Relaxed structures from a DFT study of Si on C's site next to Ti on Si's site in SiC (P63mc)

They can include metastable forms and reference structures, such as a clean host or a free molecule. Learned potentials proposed many of the starting structures, and made any amorphous part.

A periodic cell (C199Si200Ti, charge -1, net moment 1 μB), relaxed in HSE06:
400
Lattice="15.3638 0 0 -7.6819 13.3055 0 0 0 20.1123" pbc="T T T"
Si 6.146 0.001 -0.001
Si 9.218 0.001 -0.002
Si -1.536 2.662 -0.002
Si 1.535 2.663 -0.001
Si 4.61 2.662 -0.002
Si 7.682 2.661 -0.002
Si 10.754 2.661 -0.002
Si -3.072 5.323 0.001
Si 0 5.323 0
Si 3.071 5.324 0.001
Si 6.146 5.322 -0.002
Si 9.218 5.322 -0.001
Si -4.608 7.984 -0.001
Si -1.536 7.983 0
Si 1.535 7.983 0
Si 4.607 7.984 -0.002
Si -3.073 10.643 -0.001
Si 0 10.643 0.001
Si 3.072 10.643 -0.002
C 0 0 1.882
C 3.071 -0.001 1.879
C 6.145 0.002 1.885
C 9.219 0.001 1.884
C 12.293 -0.001 1.878
C -1.535 2.662 1.882
C 1.535 2.662 1.882
C 4.609 2.661 1.884
C 7.682 2.661 1.883
C 10.754 2.661 1.884
C -3.072 5.323 1.885
C 0 5.323 1.885
C 3.071 5.324 1.884
C 6.146 5.323 1.884
C 9.217 5.322 1.885
C -4.608 7.985 1.882
C -1.536 7.984 1.885
C 1.536 7.984 1.885
C 4.608 7.985 1.882
C 7.682 7.986 1.879
C -6.146 10.645 1.883
C -3.073 10.643 1.882
C 0 10.643 1.885
C 3.073 10.643 1.882
C 6.146 10.645 1.882
Si 0 1.774 2.512
Si 3.07 1.772 2.507
Si 6.148 1.777 2.517
Si 9.216 1.776 2.516
Si 12.294 1.772 2.507
Si -1.537 4.435 2.514
Si 1.536 4.436 2.514
Si 4.607 4.437 2.51
Si 7.681 4.432 2.517
Si 10.756 4.436 2.512
Si -3.073 7.097 2.515
Si 0 7.097 2.515
Si 3.072 7.097 2.514
Si 6.146 7.1 2.507
Si 9.218 7.1 2.508
Si -4.61 9.758 2.512
Si -1.537 9.758 2.514
Si 1.537 9.758 2.514
Si 4.61 9.758 2.512
Si 7.682 9.758 2.512
Si -6.146 12.418 2.512
Si -3.076 12.418 2.508
Si 0 12.418 2.511
Si 3.076 12.417 2.507
Si 6.146 12.418 2.512
C 0 1.773 4.401
C 3.066 1.77 4.392
C 6.148 1.778 4.41
C 9.218 1.774 4.41
C 12.299 1.769 4.391
C -1.537 4.435 4.405
C 1.535 4.435 4.404
C 4.606 4.437 4.397
C 7.68 4.432 4.411
C 10.755 4.436 4.399
C -3.073 7.097 4.405
C 0 7.097 4.405
C 3.073 7.098 4.404
C 6.146 7.105 4.392
C 9.218 7.104 4.393
C -4.61 9.758 4.401
C -1.537 9.758 4.405
C 1.537 9.758 4.405
C 4.611 9.759 4.4
C 7.682 9.759 4.402
C -6.147 12.418 4.402
C -3.08 12.416 4.393
C 0 12.417 4.399
C 3.081 12.415 4.391
C 6.148 12.417 4.402
Si 0 0 5.026
Si 3.071 -0.001 5.024
Si -1.535 2.659 5.024
Si 1.534 2.659 5.024
Si 4.598 2.658 5.008
Si 10.767 2.656 5.012
Si -3.074 5.322 5.029
Si -0.001 5.322 5.028
Si 3.072 5.323 5.028
Si 6.143 5.335 5.008
Si 9.218 5.333 5.012
Si -4.61 7.986 5.025
Si -1.537 7.984 5.028
Si 1.536 7.984 5.028
Si 4.61 7.987 5.024
Si 7.682 7.986 5.024
Si -6.146 10.645 5.026
Si -3.075 10.644 5.024
Si 0 10.646 5.029
Si 3.076 10.644 5.024
Si 6.146 10.645 5.026
Si -1.545 13.3 5.011
Si 1.547 13.298 5.011
Si 4.612 13.304 5.023
Si 7.687 2.659 5.062
C 0.001 -0.001 6.911
C 3.07 0 6.91
C 10.788 2.649 6.878
C -1.53 2.658 6.906
C 1.53 2.659 6.906
C 4.577 2.654 6.878
C -3.073 5.322 6.913
C -0.001 5.323 6.912
C 3.07 5.324 6.913
C 6.136 5.354 6.877
C 9.222 5.356 6.88
C -4.609 7.99 6.907
C -1.537 7.984 6.912
C 1.536 7.984 6.912
C 4.608 7.991 6.906
C 7.68 7.987 6.909
C -6.146 10.645 6.911
C -3.078 10.641 6.907
C 0 10.645 6.913
C 3.079 10.64 6.906
C 6.147 10.645 6.91
C -1.563 13.286 6.88
C 1.562 13.283 6.877
C 4.614 13.303 6.909
C 7.698 2.657 6.975
Si 7.679 0.778 7.508
Si 1.535 0.887 7.541
Si 4.611 0.889 7.538
Si 10.757 0.886 7.535
Si 13.829 0.887 7.541
Si -0.001 3.547 7.54
Si 3.057 3.548 7.544
Si 12.304 3.545 7.546
Si 6.054 3.6 7.495
Si 9.313 3.605 7.509
Si -1.537 6.21 7.543
Si 1.534 6.211 7.543
Si 4.602 6.224 7.544
Si 7.681 6.209 7.538
Si 10.758 6.221 7.546
Si -3.075 8.872 7.541
Si 0 8.871 7.543
Si 3.074 8.872 7.54
Si 6.145 8.872 7.541
Si 9.218 8.871 7.541
Si -4.61 11.532 7.542
Si -1.545 11.522 7.546
Si 1.546 11.522 7.545
Si 4.611 11.53 7.541
Si 7.682 11.532 7.542
C 7.693 0.631 9.332
Ti 7.631 2.677 9.327
C 5.92 3.682 9.345
C 9.44 3.667 9.33
C 1.534 0.885 9.434
C 4.613 0.888 9.431
C 10.758 0.886 9.431
C 13.833 0.885 9.433
C 3.027 3.546 9.433
C 12.337 3.545 9.434
C 0 3.55 9.429
C -1.533 6.212 9.433
C 1.532 6.212 9.433
C 7.683 6.208 9.431
C 10.775 6.249 9.434
C 4.588 6.251 9.433
C -3.071 8.87 9.429
C 0 8.866 9.433
C 3.071 8.87 9.429
C 6.146 8.874 9.434
C 9.219 8.874 9.434
C -4.612 11.53 9.434
C -1.56 11.494 9.434
C 1.563 11.493 9.434
C 4.614 11.529 9.433
C 7.683 11.531 9.434
Si 9.248 5.336 10.05
Si 3.075 0 10.055
Si 12.292 0 10.054
Si -1.519 2.661 10.056
Si 1.518 2.661 10.056
Si 4.569 2.67 10.057
Si 10.788 2.674 10.053
Si -3.07 5.323 10.051
Si 0 5.323 10.053
Si 3.069 5.325 10.051
Si 6.119 5.356 10.058
Si -4.6 7.997 10.056
Si -1.536 7.983 10.052
Si 1.536 7.984 10.053
Si 4.601 8 10.056
Si 7.683 7.983 10.055
Si -6.146 10.646 10.055
Si -3.08 10.63 10.056
Si 0.001 10.642 10.051
Si 3.083 10.63 10.056
Si 6.148 10.645 10.055
Si -7.681 13.304 10.055
Si -1.534 13.272 10.051
Si 1.546 13.268 10.055
Si 7.675 2.663 11.673
C -1.512 2.66 11.944
C 1.512 2.661 11.944
C 4.528 2.664 11.948
C 10.836 2.662 11.947
C -3.067 5.325 11.942
C 0 5.324 11.941
C 3.067 5.326 11.942
C 6.103 5.392 11.949
C 9.26 5.389 11.944
C -4.597 8.005 11.943
C -1.535 7.983 11.94
C 1.535 7.983 11.941
C 4.598 8.006 11.944
C 7.682 7.993 11.945
C -6.146 10.645 11.944
C -3.085 10.624 11.943
C 0.001 10.638 11.942
C 3.087 10.624 11.944
C 6.148 10.645 11.944
C -1.573 13.236 11.945
C 1.577 13.235 11.948
C -7.681 13.304 11.944
C -4.617 13.301 11.945
C 4.619 13.3 11.944
Si 5.986 1.681 12.615
Si 9.376 1.683 12.606
Si 0 1.773 12.575
Si 3.032 1.775 12.572
Si 12.332 1.775 12.572
Si -1.533 4.435 12.567
Si 1.533 4.435 12.568
Si 4.604 4.439 12.575
Si 10.76 4.437 12.572
Si 7.683 4.619 12.613
Si -3.071 7.099 12.567
Si 0 7.097 12.566
Si 3.071 7.1 12.568
Si 6.124 7.132 12.573
Si 9.24 7.13 12.57
Si -4.61 9.758 12.574
Si -1.538 9.755 12.567
Si 1.539 9.755 12.568
Si 4.611 9.759 12.575
Si 7.683 9.762 12.57
Si -6.149 12.416 12.57
Si -3.09 12.383 12.57
Si 0.001 12.413 12.573
Si 3.094 12.383 12.573
Si 6.15 12.416 12.57
C 0 1.773 14.468
C 3.061 1.772 14.468
C 6.111 1.756 14.5
C 9.247 1.757 14.493
C 12.302 1.772 14.468
C -1.536 4.435 14.463
C 1.535 4.435 14.463
C 4.61 4.435 14.471
C 10.753 4.435 14.47
C 7.681 4.473 14.498
C -3.073 7.097 14.463
C 0 7.097 14.461
C 3.073 7.098 14.464
C 6.142 7.108 14.468
C 9.222 7.107 14.467
C -4.61 9.758 14.468
C -1.537 9.757 14.463
C 1.537 9.757 14.463
C 4.611 9.759 14.468
C 7.682 9.76 14.464
C -6.148 12.417 14.464
C -3.08 12.41 14.467
C 0 12.42 14.47
C 3.081 12.41 14.468
C 6.148 12.417 14.464
Si 7.68 2.662 15.044
Si 0 -0.001 15.085
Si -1.533 2.661 15.087
Si 1.532 2.662 15.087
Si 4.595 2.66 15.099
Si 10.766 2.66 15.095
Si -3.074 5.322 15.083
Si 0 5.323 15.082
Si 3.073 5.323 15.084
Si 6.14 5.335 15.098
Si 9.223 5.334 15.097
Si -4.607 7.986 15.087
Si -1.536 7.983 15.082
Si 1.536 7.984 15.082
Si 4.607 7.987 15.087
Si 7.682 7.987 15.085
Si -6.146 10.645 15.085
Si -3.074 10.642 15.087
Si 0 10.645 15.083
Si 3.074 10.642 15.087
Si 6.147 10.645 15.085
Si -4.612 13.304 15.085
Si -1.545 13.295 15.098
Si 1.544 13.296 15.096
Si 4.613 13.304 15.085
C 0 0 16.972
C 3.072 0 16.972
C 12.292 0 16.973
C -1.535 2.663 16.974
C 1.535 2.663 16.974
C 4.602 2.664 16.982
C 7.681 2.662 16.953
C 10.76 2.663 16.98
C -3.071 5.324 16.972
C 0 5.323 16.97
C 3.07 5.324 16.973
C 6.14 5.327 16.982
C 9.223 5.327 16.981
C -4.607 7.984 16.974
C -1.536 7.983 16.97
C 1.535 7.983 16.97
C 4.607 7.984 16.974
C 7.682 7.985 16.972
C -6.146 10.645 16.972
C -3.072 10.643 16.974
C 0 10.643 16.972
C 3.072 10.643 16.974
C 6.146 10.645 16.972
C -1.538 13.299 16.982
C 1.538 13.3 16.98
Si 1.536 0.888 17.598
Si 4.608 0.887 17.601
Si 7.682 0.89 17.594
Si 10.755 0.887 17.6
Si 13.828 0.888 17.598
Si 6.147 3.548 17.594
Si 9.216 3.547 17.594
Si 0 3.55 17.6
Si 3.07 3.551 17.604
Si 12.293 3.551 17.603
Si -1.536 6.21 17.598
Si 1.535 6.21 17.598
Si 4.605 6.211 17.604
Si 7.682 6.21 17.601
Si 10.758 6.21 17.604
Si -3.072 8.87 17.6
Si 0 8.87 17.598
Si 3.071 8.87 17.6
Si 6.145 8.871 17.598
Si 9.219 8.871 17.598
Si -4.609 11.531 17.598
Si -1.536 11.528 17.604
Si 1.535 11.529 17.603
Si 4.609 11.531 17.598
Si 7.682 11.532 17.599
C 1.536 0.888 19.49
C 4.608 0.887 19.492
C 7.682 0.889 19.489
C 10.755 0.887 19.491
C 13.828 0.888 19.49
C 6.146 3.548 19.489
C 9.217 3.548 19.489
C 12.292 3.55 19.494
C 0 3.55 19.491
C 3.071 3.55 19.494
C -1.536 6.21 19.491
C 1.535 6.21 19.491
C 4.607 6.21 19.494
C 7.682 6.211 19.492
C 10.756 6.21 19.494
C -3.072 8.87 19.491
C 0 8.87 19.491
C 3.071 8.87 19.491
C 6.145 8.871 19.49
C 9.219 8.871 19.49
C -4.609 11.531 19.49
C -1.536 11.53 19.495
C 1.536 11.53 19.494
C 4.609 11.531 19.49
C 7.682 11.532 19.49
Si 0 0.001 20.11
Si 3.072 0 20.109
Si 12.292 0 20.108
Si 7.682 7.985 20.109
Si -6.145 10.645 20.11
Si 6.145 10.645 20.11

A periodic cell (C199Si200Ti, charge +1, net moment 1 μB), relaxed in DD-r2SCAN (15.1% exact exchange):
400
Lattice="15.3472 0 0 -7.6736 13.291 0 0 0 20.0951" pbc="T T T"
Si 0.001 -0.001 -0.001
Si 3.069 0 -0.002
Si 6.137 -0.001 -0.001
Si 9.209 0 -0.002
Si 12.277 0 -0.002
Si -1.536 2.659 0
Si 1.536 2.658 -0.001
Si 4.603 2.658 -0.001
Si 7.674 2.659 0
Si 10.743 2.659 -0.001
Si -3.07 5.316 -0.001
Si -0.001 5.317 -0.002
Si 6.139 5.317 -0.002
Si 9.208 5.316 -0.001
Si -4.604 7.974 0
Si -1.535 7.974 -0.002
Si 1.535 7.975 -0.002
Si 4.604 7.975 -0.002
Si 7.673 7.974 -0.002
Si -6.139 10.634 -0.001
Si -3.07 10.634 -0.001
Si 3.069 10.633 -0.002
C 0.002 -0.001 1.888
C 3.069 0 1.889
C 6.136 -0.001 1.888
C 9.209 0 1.882
C 12.277 0 1.882
C -1.536 2.659 1.884
C 1.536 2.657 1.888
C 4.602 2.657 1.888
C 7.674 2.659 1.884
C 10.743 2.659 1.883
C -3.07 5.316 1.883
C -0.001 5.317 1.882
C 3.069 5.318 1.88
C 6.139 5.317 1.882
C 9.208 5.316 1.883
C -4.604 7.974 1.884
C -1.535 7.974 1.882
C 1.535 7.975 1.882
C 4.604 7.975 1.882
C 7.673 7.974 1.882
C -6.139 10.635 1.888
C -3.07 10.635 1.888
C 0.001 10.632 1.88
C 3.069 10.633 1.882
C 6.137 10.632 1.88
Si -0.003 1.774 2.508
Si 3.069 1.769 2.515
Si 6.141 1.774 2.508
Si 9.209 1.772 2.509
Si 12.277 1.772 2.509
Si -1.535 4.431 2.509
Si 1.535 4.434 2.505
Si 4.604 4.434 2.505
Si 7.674 4.431 2.509
Si 10.743 4.431 2.51
Si -3.069 7.088 2.509
Si 0.001 7.089 2.508
Si 3.069 7.09 2.508
Si 6.138 7.089 2.508
Si 9.208 7.088 2.509
Si -4.604 9.744 2.508
Si -1.532 9.745 2.505
Si 1.536 9.746 2.508
Si 4.603 9.746 2.508
Si 7.67 9.745 2.505
Si -6.137 12.407 2.515
Si -3.072 12.407 2.515
Si 0.003 12.403 2.505
Si 3.069 12.404 2.508
Si 6.135 12.403 2.505
C -0.002 1.773 4.4
C 3.069 1.768 4.425
C 6.141 1.773 4.4
C 9.209 1.772 4.4
C 12.277 1.772 4.4
C -1.535 4.431 4.4
C 1.535 4.437 4.394
C 4.603 4.437 4.394
C 7.673 4.431 4.4
C 10.743 4.431 4.401
C -3.069 7.088 4.4
C 0.002 7.09 4.397
C 3.069 7.09 4.399
C 6.137 7.09 4.397
C 9.207 7.088 4.4
C -4.604 9.745 4.4
C -1.529 9.744 4.394
C 1.536 9.746 4.399
C 4.602 9.746 4.399
C 7.668 9.744 4.394
C -6.136 12.407 4.424
C -3.073 12.407 4.424
C 0.005 12.401 4.394
C 3.069 12.403 4.397
C 6.133 12.402 4.394
Si 3.069 0 5.04
Si 6.154 -0.001 5.006
Si 9.212 -0.001 5.016
Si 12.273 -0.001 5.016
Si 15.331 -0.001 5.006
Si 1.527 2.672 5.006
Si 4.611 2.672 5.006
Si 7.678 2.661 5.02
Si 10.743 2.659 5.02
Si 13.808 2.661 5.02
Si -3.07 5.316 5.02
Si -0.002 5.321 5.016
Si 3.069 5.322 5.018
Si 6.14 5.321 5.016
Si 9.209 5.316 5.02
Si -1.532 7.972 5.016
Si 1.535 7.975 5.02
Si 4.603 7.975 5.02
Si 7.67 7.972 5.016
Si 10.743 7.97 5.02
Si -3.061 10.62 5.006
Si 0.004 10.63 5.018
Si 3.069 10.632 5.02
Si 6.134 10.63 5.018
Si 9.2 10.62 5.006
C 1.524 2.691 6.888
C 4.614 2.691 6.888
C 7.677 2.66 6.906
C 10.743 2.658 6.904
C 13.809 2.66 6.906
C -3.07 5.317 6.904
C -0.001 5.326 6.9
C 3.069 5.321 6.904
C 6.14 5.326 6.9
C 9.208 5.317 6.904
C -1.528 7.969 6.9
C 1.536 7.976 6.904
C 4.602 7.976 6.904
C 7.666 7.969 6.9
C 10.743 7.971 6.906
C -3.046 10.608 6.888
C 0.003 10.631 6.904
C 3.069 10.631 6.904
C 6.135 10.631 6.904
C 9.185 10.608 6.888
C -1.502 13.284 6.888
C 1.543 13.288 6.9
C 4.595 13.288 6.9
C 7.64 13.284 6.888
C 3.069 0 7.04
Si 7.703 0.89 7.536
Si 10.743 0.887 7.532
Si 13.782 0.89 7.536
Si 1.41 0.958 7.498
Si 4.729 0.958 7.498
Si 9.212 3.547 7.535
Si 12.273 3.547 7.535
Si -0.018 3.568 7.536
Si 3.069 3.558 7.534
Si 6.157 3.568 7.536
Si -1.536 6.202 7.532
Si 1.533 6.207 7.535
Si 4.605 6.207 7.535
Si 7.674 6.202 7.532
Si 10.743 6.197 7.535
Si -3.058 8.833 7.536
Si 9.196 8.833 7.536
Si 0.003 8.858 7.535
Si 3.069 8.861 7.535
Si 6.135 8.858 7.535
Si -4.604 11.375 7.498
Si -1.523 11.512 7.534
Si 1.539 11.518 7.535
Si 4.599 11.518 7.535
Si 7.661 11.512 7.534
Ti 3.069 0 9.21
C 7.712 0.888 9.421
C 10.743 0.89 9.42
C 13.774 0.888 9.421
C 1.372 0.98 9.396
C 4.766 0.98 9.396
C 3.069 3.549 9.425
C 9.213 3.547 9.424
C 12.273 3.547 9.424
C -0.021 3.577 9.421
C 6.159 3.577 9.421
C -1.538 6.201 9.42
C 1.533 6.207 9.425
C 4.605 6.207 9.425
C 7.676 6.201 9.42
C 10.743 6.197 9.424
C -3.052 8.827 9.421
C 9.19 8.827 9.421
C 0.002 8.858 9.425
C 3.069 8.861 9.426
C 6.136 8.858 9.425
C -4.604 11.332 9.396
C -1.531 11.517 9.425
C 1.538 11.518 9.425
C 4.6 11.518 9.425
C 7.669 11.517 9.425
Si 9.228 -0.001 10.049
Si 12.258 -0.001 10.049
Si 7.683 2.664 10.047
Si 10.743 2.66 10.047
Si 13.802 2.664 10.047
Si -0.009 5.334 10.049
Si 3.069 5.329 10.049
Si 6.147 5.334 10.049
Si 9.209 5.316 10.047
Si 12.276 5.316 10.047
Si -1.524 7.958 10.049
Si 1.537 7.976 10.049
Si 4.601 7.976 10.049
Si 7.663 7.958 10.049
Si 10.743 7.963 10.046
Si 0.011 10.627 10.049
Si 3.069 10.63 10.049
Si 6.128 10.627 10.049
Si 1.507 2.71 10.055
Si 4.631 2.71 10.055
Si -3.038 10.583 10.055
Si 9.177 10.583 10.055
Si -1.476 13.289 10.055
Si 7.615 13.289 10.055
Si 3.069 0 11.698
C 6.227 0.003 11.932
C 9.233 0.001 11.931
C 12.252 0.001 11.931
C 15.258 0.003 11.932
C 1.488 2.734 11.932
C 4.65 2.734 11.932
C 7.681 2.663 11.93
C 10.743 2.661 11.93
C 13.805 2.663 11.93
C -0.014 5.338 11.931
C 3.069 5.329 11.934
C 6.152 5.338 11.931
C 9.21 5.315 11.93
C 12.275 5.315 11.93
C -1.523 7.952 11.931
C 1.535 7.975 11.933
C 4.603 7.975 11.933
C 7.661 7.952 11.931
C 10.743 7.966 11.93
C -3.027 10.555 11.932
C 0.01 10.627 11.934
C 3.069 10.632 11.933
C 6.128 10.627 11.934
C 9.166 10.555 11.932
Si -0.015 1.781 12.567
Si 6.153 1.781 12.567
Si 9.214 1.773 12.561
Si 12.271 1.773 12.561
Si 3.069 2 12.585
Si -1.539 4.436 12.561
Si 7.677 4.436 12.561
Si 10.743 4.431 12.56
Si 1.51 4.478 12.566
Si 4.628 4.478 12.566
Si -3.067 7.083 12.561
Si 0.002 7.09 12.566
Si 3.069 7.097 12.564
Si 6.137 7.09 12.566
Si 9.206 7.083 12.561
Si -4.604 9.73 12.567
Si -1.506 9.702 12.566
Si 1.541 9.743 12.564
Si 4.597 9.743 12.564
Si 7.644 9.702 12.566
Si -6.336 12.291 12.585
Si -2.873 12.291 12.585
Si 0.053 12.402 12.566
Si 3.069 12.403 12.566
Si 6.085 12.402 12.566
C 10.743 4.431 14.45
C -0.001 1.773 14.454
C 3.069 1.799 14.461
C 6.139 1.773 14.454
C 9.209 1.772 14.451
C 12.276 1.772 14.451
C -1.535 4.432 14.451
C 1.531 4.441 14.454
C 4.607 4.441 14.454
C 7.674 4.432 14.451
C -3.069 7.088 14.451
C 0.001 7.089 14.455
C 3.069 7.092 14.453
C 6.137 7.089 14.455
C 9.207 7.088 14.451
C -4.604 9.746 14.454
C -1.528 9.739 14.454
C 1.537 9.745 14.453
C 4.601 9.745 14.453
C 7.666 9.739 14.454
C -6.162 12.392 14.461
C -3.047 12.392 14.461
C 0.011 12.403 14.454
C 3.069 12.404 14.455
C 6.128 12.403 14.454
Si 3.069 0 15.036
Si 6.154 0.001 15.081
Si 9.213 0.001 15.078
Si 12.272 0.001 15.078
Si 15.332 0.001 15.081
Si 1.526 2.671 15.081
Si 4.613 2.671 15.081
Si 7.677 2.66 15.074
Si 10.743 2.659 15.073
Si 13.809 2.66 15.074
Si -3.071 5.316 15.073
Si -0.004 5.32 15.078
Si 3.069 5.323 15.076
Si 6.142 5.32 15.078
Si 9.209 5.316 15.073
Si -1.533 7.97 15.078
Si 1.535 7.975 15.076
Si 4.603 7.975 15.076
Si 7.672 7.97 15.078
Si 10.743 7.971 15.074
Si -3.063 10.619 15.081
Si 0.005 10.63 15.076
Si 3.069 10.632 15.076
Si 6.133 10.63 15.076
Si 9.202 10.619 15.081
C 3.069 0 16.933
C 6.142 0.001 16.96
C 9.209 0.001 16.96
C 12.276 0.001 16.96
C 15.344 0.001 16.96
C -1.536 2.659 16.958
C 1.532 2.661 16.96
C 4.606 2.661 16.96
C 7.674 2.659 16.958
C 10.743 2.659 16.956
C -3.07 5.316 16.956
C -0.002 5.317 16.96
C 3.069 5.318 16.958
C 6.14 5.317 16.96
C 9.208 5.316 16.956
C -4.604 7.974 16.958
C -1.536 7.973 16.96
C 1.535 7.975 16.958
C 4.604 7.975 16.958
C 7.674 7.973 16.96
C -3.068 10.63 16.96
C 0.001 10.633 16.958
C 3.069 10.633 16.958
C 6.138 10.633 16.958
C 9.207 10.63 16.96
Si 1.536 0.886 17.579
Si 4.603 0.886 17.579
Si 7.675 0.888 17.588
Si 10.743 0.888 17.587
Si 13.81 0.888 17.588
Si -0.003 3.546 17.588
Si 3.069 3.546 17.586
Si 6.141 3.546 17.588
Si 9.209 3.545 17.585
Si 12.277 3.545 17.585
Si -1.536 6.202 17.587
Si 1.534 6.203 17.586
Si 4.605 6.203 17.586
Si 7.675 6.202 17.587
Si 10.743 6.202 17.585
Si -3.07 8.858 17.588
Si 0 8.86 17.586
Si 3.069 8.861 17.586
Si 6.138 8.86 17.586
Si 9.208 8.858 17.588
Si -4.604 11.521 17.579
Si -1.533 11.518 17.586
Si 1.535 11.519 17.586
Si 4.603 11.519 17.586
Si 7.672 11.518 17.586
C 1.536 0.885 19.472
C 4.602 0.885 19.472
C 7.673 0.886 19.477
C 10.743 0.887 19.475
C 13.813 0.886 19.477
C 0 3.544 19.477
C 3.069 3.545 19.476
C 6.138 3.544 19.477
C 9.208 3.545 19.475
C 12.277 3.545 19.475
C -1.536 6.202 19.475
C 1.534 6.203 19.474
C 4.604 6.203 19.474
C 7.674 6.202 19.475
C 10.743 6.203 19.475
C -3.07 8.861 19.477
C 0 8.86 19.474
C 3.069 8.861 19.474
C 6.139 8.86 19.474
C 9.208 8.861 19.477
C -4.604 11.521 19.472
C -1.535 11.519 19.475
C 1.535 11.519 19.474
C 4.604 11.519 19.474
C 7.673 11.519 19.475
Si 3.069 5.318 20.092
Si 0.001 10.632 20.092
Si 6.137 10.632 20.092
